Simulation summary

At the r2SCAN+rVV10 level, SnBi₃S₆ in P2₁/m shows an energy of exfoliation of 44.5 meV Å⁻², an exfoliation energy per atom of 103 meV atom⁻¹, an E_exf (unrelaxed layer) of 78.1 meV Å⁻², a density of states D(E_F) of the free-standing layer of 0.25 per eV per atom and a single-layer band overlap of 0.51 eV. According to r2SCAN+rVV10, RhNiBa₂Si₂ in P-4m2 has an energy of exfoliation of 43.0 meV Å⁻², an exfoliation energy per atom of 114 meV atom⁻¹, a density of states D(E_F) of the free-standing layer of 0.98 per eV per atom, a monolayer WF of 2.57 eV and a single-layer total magnetization of 0.29 μB per formula unit. According to r2SCAN+rVV10, Au₂SeS in Cm has an energy of exfoliation of 26.4 meV Å⁻², an exfoliation energy per atom of 148 meV atom⁻¹ and a ΔV_vac across the monolayer of 0.42 eV. At the r2SCAN+rVV10 level, MgSe in R-3m shows an energy of exfoliation of 7.3 meV Å⁻², an exfoliation energy per atom of 30 meV atom⁻¹, an exfoliation energy from a more stable stacking of 18.0 meV Å⁻² and an ionization potential of the 2D sheet of 6.58 eV. According to r2SCAN+rVV10, BiS₂ in C2/m has an energy of exfoliation of 22.6 meV Å⁻², an exfoliation energy per atom of 114 meV atom⁻¹ and an ionization potential of the 2D sheet of 5.89 eV. According to r2SCAN+rVV10, AlSiSe in R-3m has an energy of exfoliation of 15.0 meV Å⁻², an exfoliation energy per atom of 31 meV atom⁻¹, an ionization potential of the 2D sheet of 5.21 eV and an E_vac − E_CBM (monolayer) of 3.45 eV. According to r2SCAN+rVV10, UCr₂Se₆ in C2/m has an energy of exfoliation of 20.6 meV Å⁻², an exfoliation energy per atom of 82 meV atom⁻¹, a density of states D(E_F) of the free-standing layer of 0.17 per eV per atom and a monolayer WF of 6.03 eV. At the r2SCAN+rVV10 level, VCo₂S₃ in P2₁/m shows an energy of exfoliation of 21.8 meV Å⁻², an exfoliation energy per atom of 65 meV atom⁻¹, an ionization potential of the 2D sheet of 5.49 eV, an E_vac − E_CBM (monolayer) of 5.18 eV and a single-layer thickness (outermost atoms, center to center) of 3.07 angstrom.